Simulation summary

Task: estimate the r2SCAN on HSE06 geometries result for the Ga_i defect in gallium phosphide (charge 0, spin 1/2, about Cs symmetry, nucleus: P with 4 Ga at 2.30 to 2.38 Å, 2.3 Å from the atom with the most spin) (remark: this charge is never the stable one; the state is in doubt; the isotropic part lacks core polarization).
Answer: isotropic ³¹P hyperfine coupling a 144 MHz and axial ³¹P hyperfine coupling b (A∥ = a + 2b) 17.6 MHz

Task: estimate the DD-PBE0 on HSE06 geometries result for P_Si-F_O in low quartz (silica) (charge -1, spin 1/2, about C1 symmetry, nucleus: P with 3 O at 1.62 to 1.74 Å and 1 Si at 2.47 Å, part of the defect and with the most spin) (remark: this charge is never the stable one; the isotropic part lacks core polarization).
Answer: isotropic ³¹P hyperfine coupling a 835 MHz and axial ³¹P hyperfine coupling b (A∥ = a + 2b) 127 MHz

Q: What does r2SCAN on HSE06 geometries give for V_N-P_Si in beta-silicon nitride (P63/m) (charge -1, spin 1/2, on the N site with 3 Si at a mean 1.74 Å, about C1 symmetry, nucleus: P with 3 N at 1.74 to 1.78 Å, part of the defect and with the most spin) (remark: this charge is never the stable one; the isotropic part lacks core polarization)?
A: The isotropic ³¹P hyperfine coupling a is -153 MHz and the axial ³¹P hyperfine coupling b (A∥ = a + 2b) is 52.8 MHz.

Task: estimate the r2SCAN on HSE06 geometries result for interstitial P in zinc-blende InP (F-43m) (charge +2, spin 1/2, about C3v symmetry, nucleus: P with 4 In at 2.50 to 2.57 Å, 4.93 Å from the atom with the most spin, mean of 3 alike) (remark: this charge is never the stable one; the isotropic part lacks core polarization).
Answer: isotropic ³¹P hyperfine coupling a 22.5 MHz and axial ³¹P hyperfine coupling b (A∥ = a + 2b) 3.70 MHz